Q: What does r²SCAN+rVV10 give for a free-standing (110) film of 8 cation layers cut from cubic (Fm-3m) ZrO2 (with 3 H2O taken up on each face per 36 Å² cell) (remark: not checked against measurements; the film left that phase as it relaxed, and what it became depends on the search; some molecules are loosely bound and turn easily; sensitive to the arrangement of H)?
A: The magnitude of the vacuum potential step across the slab is 1.25 eV.

Task: estimate the RPBE//rev-vdW-DF2 result for CH3CCHC(CH2)O* → CH3CCHCCH2* + O* on θ-CuAl2(101) (Al/Cu-terminated).
Answer: reaction barrier measured from the adsorbed reactant 0.75 eV

Task: estimate the DFT-r2SCAN result for an O atom (bonded to 4 Ga at 1.87 to 2.25 Å) in amorphous Ga2O3 (a-Ga2O3) (defect-free, quenched sample 5) (remark: such values missed their lab check; a learned potential made the glass).
Answer: ¹⁷O quadrupolar coupling constant C_Q 4.24 MHz and asymmetry ηQ of the quadrupole coupling tensor 0.58

Task: estimate the ωB97M-V/C-PCM//B3LYP-D4 result for aqueous Si-N scission with H2PO4⁻ as the etching species (Si(CH2SiH3)(OH)2-NHSiH3 cluster for SiCN) (3 further explicit waters, etchant at 1 mol/L, associative path) (remark: this method missed its lab check; the change with temperature is unreliable; ωB97M-V's Si-N barriers are far below those from measured etch rates).
Answer: log10 of the Eyring rate constant per bond (s⁻¹) at 80 °C and 1 M etchant 1.0 and log10 of the Eyring rate constant per bond (s⁻¹) at 160 °C and 1 M etchant 1.2

Q: What does r²SCAN with a full core hole give for an O atom (neighbours Zn at 1.92 Å (which has 4 O), Zn at 1.97 Å (4 O), Zn at 2.03 Å (3 O), Zn at 2.04 Å (4 O); 3.44 Å from the defect) at an O vacancy (charge 0; the missing O was bonded to 4 Zn; nearest metals Zn at 1.6 Å, Zn at 1.9 Å, Zn at 1.9 Å, Zn at 3.0 Å and In at 3.6 Å) in amorphous In-Ga-Zn oxide (In:Ga:Zn = 1:1:4) (1 eV broadening, energy scale calibrated to ZnO's measured peak) (remark: such values missed their lab check; a learned potential made the glass)?
A: The onset energy of the oxygen K-edge NEXAFS spectrum at the 0.25 Mb level is 532.05 eV, the O K-edge XAS centroid (528–548 eV) is 538.34 eV, the location of the 1st of 2 maxima in the O K-edge absorption cross-section is 535.8 eV and the O K-edge XAS peak position (peak 2 of 2) is 545.4 eV.

Q: What does ωB97X-D3(BJ) give for the protolytic elimination of HI from Ti(NH2)2I2 + NH3 to form Ti(NH2)3I in the gas phase?
A: The Ti–N internuclear separation for the new bond in the first-listed product is 1.87 Å, the MBO(Ti–N) for the new bond in the first product is 1.19, the Hirshfeld charge q(Ti) in the first product is 0.49 e, the length of the newly formed H–I bond in the second product is 1.61 Å and the Mayer bond order (MBO) of the newly formed H–I bond in the second product is 0.99.

Task: estimate the r²SCAN ΔSCF result for a Hf atom (bonded to 5 O at 1.98 to 2.68 Å and 1 N at 2.10 Å; 2.6 Å from the defect's centre; 2.5 Å into the monoclinic HfO2(001) from the electrode's outer plane) at an O vacancy (1.9 Å into the monoclinic HfO2(001) from the electrode's outer plane) in a stack of TaN(001)/m-HfO2(001)/TaN(001) MIM structure (remark: atoms' shifts narrowly missed their lab check; one small model of the interface; the stack has a lower, rebuilt form; atoms move off their sites; without the defect, a final state screened by an electron from the metal, up to 1 eV under the poorly screened one; a final state screened by an electron from the metal, up to 1 eV under the poorly screened one; the frozen core made Hf's shifts 21% too large in test molecules).
Answer: defect-induced shift in the Hf 4f binding energy of the same atom -0.47 eV

Task: estimate the HISS result for oxygen vacancy near the GeO2/Ge(001) interface (2.7 Å into the amorphous GeO2 from interface 1, at a site bonded to 2 Ge, Fermi level at the VBM of Ge, against O2 molecules) (remark: one site in one model; includes a wider rearrangement of the stack; its rebonding leaves an atom further out short of a bond; not converged with the cell's size; not checked against measurements).
Answer: defect formation energy in charge state -2 5.55 eV

Q: What does collision-limit rate theory on r²SCAN-D4//ωB97X-D3(BJ) give for the gas-phase protolysis Hf(NH2)2Cl2 + NH3 → Hf(NH2)3Cl + HCl (remark: the same calculation in ωB97M-V missed its lab check on rates; no saddle was found, and the real rate may be far lower)?
A: The log10 k∞ at 100 °C (upper limit, k∞ in cm³ molecule⁻¹ s⁻¹) is -23.2, the log10 k∞ at 200 °C (upper limit, k∞ in cm³ molecule⁻¹ s⁻¹) is -20.2, the log10 k∞ at 300 °C (upper limit, k∞ in cm³ molecule⁻¹ s⁻¹) is -18.3 and the log10 k∞ at 400 °C (upper limit, k∞ in cm³ molecule⁻¹ s⁻¹) is -16.9.

Task: estimate the RPBE//rev-vdW-DF2 result for the reaction Ru(dmbd)(CO)3* → Ru(CO)3* + dmbd* on Ru(10-15) precovered with 5.9 NH per nm² (1.69 nm² cell, dmbd: 2,3-dimethylbutadiene) (remark: the layer rearranges into a higher form than its reference, and a lower one may exist; the search may have missed a lower arrangement of the layer; the clean surface was searched harder than the layer).
Answer: TS energy shift, covered minus clean surface, gas-referenced 1.52 eV

Q: What does HSE06-D3(BJ)//r²SCAN+rVV10 give for a neutral Pb atom on Si's site in clean Si(001)-2×1 with +3.0% in-plane biaxial strain (2.51 nm² cell) (remark: r2SCAN+rVV10 missed its lab check)?
A: The E(top layer) − E(layer 9) is -1.44 eV, the layer-9-to-layer-2 segregation energy, negative values favour segregation is -0.36 eV, the E_seg, 9th → 3rd layer, between dimer rows (negative if favorable) is -0.43 eV, the segregation energy from the ninth to the third atomic layer (under a dimer row), negative if favourable is 0.04 eV, the energy of the atom in the fourth layer between the dimer rows relative to the ninth layer is -0.31 eV and the energy of the atom in the fourth layer under a dimer row relative to the ninth layer is 0.20 eV.

Task: estimate the harmonic transition-state theory on RPBE//rev-vdW-DF2 result for Ir(acac)(CO)2* → Ir(acac)(CO)* + CO* on Ir(211) with 5.5 H per nm² preadsorbed (1.82 nm² cell, acac: acetylacetonate) (remark: an adsorbed state may be short-lived; may be too fast, as any rise to the separated fragments isn't counted).
Answer: log10 of the forward rate constant in s⁻¹ at 200 °C 12.8, log10 of the forward rate constant in s⁻¹ at 300 °C 12.8 and log10 of the forward rate constant in s⁻¹ at 400 °C 12.7

Task: estimate the r²SCAN+rVV10 result for the band of the umbrella of CH3 bonded to Al (2 modes per cell) at the reacting site after the step Si-H* + AlMe3 → Si-AlMe2* + CH4 on Si(100)-(2×1), with one H on each dimer atom (1.2 nm² cell) (remark: not checked against measurements; the product may have lower forms).
Answer: infrared intensity per cell for polarization perpendicular to the surface 7.1 km/mol

Task: estimate the PBEsol on HSE06 geometries result for the germanium–germanium complex (Ge_Al–Ge_Al) in α-alumina [No. 167] (charge +1, spin 1/2, about C3 symmetry, nucleus: Al with 6 O at 1.83 to 2.00 Å, 3.4 Å from the atom with the most spin, mean of 3 alike) (remark: this charge is never the stable one; the isotropic part lacks core polarization).
Answer: a_iso(²⁷Al) 6.34 MHz and b(²⁷Al) = (A∥ − A_iso)/2 0.81 MHz

Q: What does DFT-HSE06 give for a technetium atom occupying a silicon lattice site in beta-silicon nitride (net spin 3 μB at charge -4 and 2 μB at charge -5) (remark: one charge is never the lowest (negative U); an unsure charge correction)?
A: The ε(5−/4−) − Ev is 4.61 eV and the Ec − ε(5−/4−) is 1.16 eV.

Task: estimate the ωB97M-V/SMD//B3LYP-D4 result for the second transition state in the aqueous cleavage of the Si-B bond of SiH2(OH)-BH3⁻ (a cluster model of boron-doped silicon) by HF with H3O⁺ (3 further explicit waters, etchant at 1 mol/L, its parts already together, direct path with no adduct; at this point: Si-F forms, Si-B breaks and 2 H transfers).
Answer: Wiberg index of the scissile Si–B bond to the leaving group 0.25, IAO charge on the central Si atom 1.26 e, leaving-boron IAO charge -0.34 e and Wiberg bond order (WBO) of the forming silicon–fluorine bond 0.17

Task: estimate the DFT-HSE06 result for a selenium atom occupying a nitrogen lattice site in 2H-aluminum nitride (charge 0, spin 1/2, about Cs symmetry, nucleus: N with 4 Al at 1.88 to 1.89 Å, 1.89 Å from the atom with the most spin).
Answer: ¹⁴N principal hyperfine coupling constant (smallest in magnitude) 23.6 MHz, intermediate-magnitude principal value of the ¹⁴N hyperfine tensor 23.7 MHz, principal ¹⁴N hyperfine coupling constant of largest magnitude 27.5 MHz and core polarisation term of the ¹⁴N isotropic HFCC -0.62 MHz

Task: estimate the transition-state theory on r²SCAN+rVV10 result for the reaction Sn-O + H2O → Sn-OH + H-O of one molecule with one Sn-O bond in non-crystalline SnO2 (at one 2.05 Å bond picked as typical, with the attacked Sn bonded to 6 O, and the leaving O to 3 Sn at angles of 102° and 130° to the bond) (remark: not checked against measurements; a learned potential made the glass; other bonds change too; includes the molecule's move from another atom, where it may react more easily; the attacked bond doesn't fully break; no tunnelling or back reaction).
Answer: decadic logarithm of the kinetic prefactor in s⁻¹ with the zero-point vibrational term at 25 °C 13.0, decadic logarithm of the kinetic prefactor in s⁻¹ with the zero-point vibrational term at 400 °C 13.1 and decadic logarithm of the kinetic prefactor in s⁻¹ with the zero-point vibrational term at 900 °C 13.2

Q: What does rev-vdW-DF2 give for the reaction NiCp(NO)* → Ni(cyclo[CCHCHCHCH])(NO)* + H* on Al-terminated NiAl(100) (remark: it probably has a faster way to split)?
A: The C-H bond length in the transition state (breaking bond) is 1.65 Å, the rigid-slab imaginary frequency at the first-order saddle point, given as a positive number is 1313 cm-1, the transition-state net Bader charge of the adsorbate is -3.76 e and the change in forward activation energy on including zero-point energy is -0.18 eV.

Q: What does DFT-r2SCAN give for one additional F atom incorporated in an amorphous Al60Ti40 matrix (mean over cells) (remark: not checked against measurements; a learned potential made the glass)?
A: The zero-point energy correction to E_sol at the most stable site, F2(g) reference is 0.03 eV.

Task: estimate the r²SCAN with HSE06 band edges result for a niobium atom occupying a tantalum lattice site in LiNbO3-type lithium tantalate (in the growth that favours it most, with chemical potentials relative to the elements of -7.72 eV for Nb and -8.46 eV for Ta) (remark: not checked against measurements).
Answer: charge-state +3 formation energy (EF at the VB maximum) -2.53 eV, charge-state +2 formation energy (EF at the VB maximum) -1.59 eV, charge-state 0 formation energy (EF at the VB maximum) 0.02 eV, charge-state -1 formation energy (EF at the VB maximum) 4.89 eV and defect formation enthalpy with the Fermi energy at midgap 0.02 eV

Task: estimate the DFT-r2SCAN result for an O atom (bonded to 3 In; to 4 In without the defect; 3.64 Å from the defect) at an O vacancy holding two H (charge 0; as two H on metals; the missing O was bonded to 2 In and 1 Ga; nearest metals In at 1.8 Å, Ga at 2.0 Å, In at 2.9 Å, Zn at 3.1 Å and In at 3.3 Å) in amorphous In-Ga-Zn-O (In:Ga:Zn = 3:1:1) (remark: not checked against measurements; a learned potential made the glass; includes a lasting rearrangement of the glass; with the core hole its sign may differ).
Answer: initial-state contribution to the O 1s binding energy shift from the average over O atoms in the defect-free film 0.05 eV and change in the atom's initial-state O 1s binding energy on introducing the defect -0.37 eV

Q: What does optB88-vdW on rev-vdW-DF2 geometries give for an ordered monolayer of the phosphonic acid C12H27O3P (R-PO(OH)2 → RPO3* + H2, R = dodecyl) on clean Ni(111) (4.81 molecules per nm², 1 per cell) (remark: this kind of calculation missed its lab check; such changes were mostly too negative; noisy by about 0.05 eV)?
A: The change in work function after coating (Δφ) is -1.13 eV.

Q: What does DFT-r2SCAN give for interstitial O near the interface of Hf0.5Zr0.5O2/SiO2 on Si(001) (1.7 Å into the amorphous Hf0.5Zr0.5O2 from interface 2, the first interface of SiO2 with Hf0.5Zr0.5O2, bonded to 1 Si + 1 Zr at charge -2, Fermi level at the VBM of Si, against O2 molecules) (remark: one site in one model; the defect moves or rebonds away from this site; not checked against measurements)?
A: The defect formation energy in charge state -2 is -2.83 eV.